DFT results

## Sr3AsBr3 (Pm-3m), on the lattice of Sr3SbBr3
r2SCAN results
calculated energy band gap: 2.04 eV

## CaAuAgGe$_{2}$ (I$\bar{4}$m2, no. 119)
PBEsol results
cell volume per atom: 19.9 A^3/atom

## WSe$_{3}$ (Pm$\bar{3}$m, no. 221)
HSE06 results
cell volume per atom: 29.3 A^3/atom

## AgTlSSe (I212121)
PET-OMat-S (machine-learned potential) results
E$_{form}$: -0.18 eV atom⁻¹